Simulation summary

## ZrYN2 (P4/mmm), neutral Zr-on-Y antisite defect, 32-atom cell
DFT (LDA) results
electronic DOS in a window of about ±0.4 eV centered on the Fermi energy: 0.258 states/eV per atom

## Cu2SbTe3 (Cc), (010) surface, 22.0 Å film
mBEEF results
work function φ: 5.3 eV

## Ga3Re (P42/mnm), (100) face, 16.2 Å film
DFT (r2SCAN) results
work function φ: 4.4 eV

## NbV3As4Te4 (C2)
PET-OMat-S (machine-learned potential) results
bulk modulus K: 84 GPa

## Cu5Ni (P-3m1), (11-20) face, 3.8 Å film
DFT (r2SCAN) results
work function φ: 4.4 eV

## Zr5Si3 (Fmmm), Al atom occupying a Si lattice site (9-fold site), 1 in 12
HSEsol results
electronic DOS in a window of about ±0.4 eV centered on the Fermi energy: 0.680 states/eV per atom

## CuAgF6 (R-3)
PBEsol+U results
remark: doubtful: the run may have ended in a false, metastable or unconverged electronic or spin state
maximum spin magnetic moment on a single atom: 0.018 Bohr magnetons

## Al4Cu (R-3m), (10-11) face, 12.1 Å film
r2SCAN+D3(BJ) results
surface energy γ: 1.3 J/m²

## AlGa3PN2As (Pm)
rMS-RPBEl results
mixing energy relative to Ga3AlP3As and Ga3AlN3As in the Pm structure: 22.38 meV/atom

## Zn6HfSc2 (P6/mmm), (10-10) face, 19.3 Å film
hybrid DFT (HSE06) results
electronic DOS in a window of about ±0.2 eV centered on the Fermi energy: 0.584 states/eV per atom

## MnNa2SiSe4 (P-4), neutral Si-on-Mn antisite defect (site 2 of 2), 32-atom cell
DFT-PBEsol results
total spin moment per cell: 5 Bohr magnetons
maximum spin magnetic moment on a single atom: 4.164 Bohr magnetons

## SrNiGe3 (I4mm), (100) surface, 8.7 Å film
TM results
remark: doubtful
electronic DOS in a window of about ±0.2 eV centered on the Fermi energy: 0.429 states/eV per atom

## In8Ir3Co (P422)
MACE-MPA-0 (machine-learned potential) results
bulk modulus K: 71 GPa

## Ag3CsF6 (P1), neutral vacant Ag site (site 2 of 3), 30-atom cell, from the pure elements
r2SCAN+D3(BJ) results
remark: doubtful: it includes the strain energy of another functional's geometry
ΔE_f: 0.8 eV

## Zn2AuBaGe (I4mm), In atom occupying an Au lattice site, 1 in 5
r2SCAN+SOC results
substitution energy: 0.6 eV

## SnCdPbS3 (P3m1), neutral Cd-on-Sn antisite defect, 24-atom cell
HISS+SOC results
calculated widest gap in the density of states around E_F: 0.839 eV
calculated E_LUMO − E_HOMO: 0.839 eV

## Mo3NbS8 (Cm), two-dimensional crystal, 1 layer
DFT (r2SCAN) results
remark: doubtful: it includes the strain energy of another functional's geometry
formation enthalpy: -1.0 eV per atom

## 4H-ZnS, Bi atom occupying a S lattice site (site 2 of 2), 1 in 16
DFT (r2SCAN) results
substitution energy: 4.0 eV

## FrAgSnF6 (P312)
HISS results
bulk modulus K: 20 GPa

## chalcopyrite SnCdP2 (I-42d)
PBEsol+D3 results
cell volume per atom: 24 Å3/atom

## Al3Ru2 (I4/mmm), (110) face, 4.3 Å film
DFT (r2SCAN) results
electronic DOS in a window of about ±0.2 eV centered on the Fermi energy: 0.811 states/eV per atom

## RhNaRb2F6 (Fm-3m), (110) face, 9.0 Å film
N12 results
remark: doubtful: it includes the strain energy of another functional's geometry
surface energy γ: 0.4 J/m²

## Au5PdCa6 (Cmmm), (010) face, 22.6 Å film
r2SCAN+SOC results
calculated E_gap: 0.0 eV

## LaCsTe2 (R-3m), Bi atom occupying a Te lattice site, 1 in 14
DFT (r2SCAN) results
substitution energy: 2.8 eV

## Sn4IrPd3La2 (P-4m2), neutral vacant La site, 30-atom cell, from the pure elements
hybrid DFT (HSE06) results
remark: doubtful: it includes the strain energy of another functional's geometry
ΔE_f: 4.3 eV

## Ga2CuAu4 (Pbam), neutral Ga-on-Cu antisite defect, 28-atom cell
DFT (r2SCAN) results
electronic DOS in a window of about ±0.4 eV centered on the Fermi energy: 0.270 states/eV per atom

## Cu2GeSeS2 (Cc)
hybrid DFT (HSE06) results
directionally averaged hole effective mass (harmonic mean): 0.332 mₑ
mixing energy relative to Cu2GeSe3 and Cu2GeS3 in the Cc structure: 12.17 meV/atom

## Al6Cu3Co (P3m1), (11-20) face, 6.1 Å film
r2SCAN+rVV10 results
work function φ: 4.7 eV

## Pt2Fe (I41/amd), (001) face, 11.5 Å film
HISS results
remark: doubtful: it includes the strain energy of another functional's geometry
surface energy γ: 2.2 J/m²

## Cu8Au (I4/mmm)
DFT (r2SCAN) results
electronic DOS in a window of about ±0.2 eV centered on the Fermi energy: 0.284 states/eV per atom

## rhombohedral NbKO3 (R3m)
mBJ results
remark: doubtful
directionally averaged hole effective mass (harmonic mean): 2.071 mₑ

## V2Ga2O7 (C2/m), (010) face, 12.8 Å film
r2SCAN+rVV10 results
EA: 4.9 eV